Calculated properties

HSE predicts that Cs$_{2}$Np$_{2}$VSe$_{6}$ (space group #12) has a calculated VBM–CBM gap of 1.41 eV.
HSE predicts that Cu$_{6}$OF$_{11}$ (space group #1) has a calculated VBM–CBM gap of 1.95 eV.
r²SCAN+U predicts that SrNiTi(PO$_{4}$)$_{3}$ (space group #146) has a calculated VBM–CBM gap of 0.54 eV.
r²SCAN+rVV10 gives CsHgTaCl$_{6}$ (space group #149) a calculated VBM–CBM gap of 1.80 eV.
HSE gives C5H12ClNO2 (space group P21) a calculated VBM–CBM gap of 6.65 eV.
HSE predicts that Na2LiP (space group P63/mmc) has a calculated VBM–CBM gap of 1.54 eV.
HSE predicts that CrTi$_{3}$(PO$_{4}$)$_{6}$ (space group #146) has a calculated VBM–CBM gap of 1.40 eV.
When Pd (phase not stated) is measured, the band gap is 0 eV (a metal, no gap). HSE predicts that palladium (Pd) (space group #166) has a calculated VBM–CBM gap of 0.00 eV.
HSE predicts that ordered Sr$_{0.5}$Ca$_{0.5}$Sb$_{2}$ (space group #6) has a calculated VBM–CBM gap of 0.00 eV.
HSE predicts that NaLiGaBr$_{3}$ (space group #11) has a calculated VBM–CBM gap of 3.98 eV.
r²SCAN predicts that Y$_{2}$Mg$_{3}$Cu$_{4}$ (space group #12) has a calculated VBM–CBM gap of 0.00 eV.
HSE gives In$_{2}$GaNpBr$_{6}$ (space group #146) a calculated VBM–CBM gap of 3.28 eV.
HSE predicts that Ca$_{2}$AlRhO$_{6}$ (space group #12) has a calculated VBM–CBM gap of 0.53 eV.
HSE gives elpasolite Cs₂F₆KLu a calculated VBM–CBM gap of 8.50 eV.
HSE predicts that KTl$_{2}$ZnF$_{5}$ (space group #71) has a calculated VBM–CBM gap of 4.44 eV.
r²SCAN gives SrPt$_{3}$As (space group #99) a calculated VBM–CBM gap of 0.00 eV.
HSE predicts that MgCo$_{2}$ (space group #194) has a calculated VBM–CBM gap of 0.00 eV.
HSE predicts that Tl$_{2}$Ag$_{2}$PtO$_{6}$ (space group #12) has a calculated VBM–CBM gap of 1.38 eV.
HSE gives RbS2IO8 (space group C2/m) a calculated VBM–CBM gap of 4.17 eV.
HSE gives Ba3SiI2 (space group Fddd) a calculated VBM–CBM gap of 0.58 eV.
HSE gives Na$_{3}$Tl$_{3}$CrO$_{8}$ (space group #166) a calculated VBM–CBM gap of 1.69 eV.
HSE predicts that Cs$_{2}$CdPdCl$_{6}$ (space group #139) has a calculated VBM–CBM gap of 1.83 eV.
HSE gives C$_{20}$H$_{14}$Br$_{2}$O$_{2}$ (space group #2) a calculated VBM–CBM gap of 3.88 eV.
HSE gives scandium tungstate (Sc$_{2}$W$_{3}$O$_{12}$) (space group #60) a calculated VBM–CBM gap of 5.77 eV.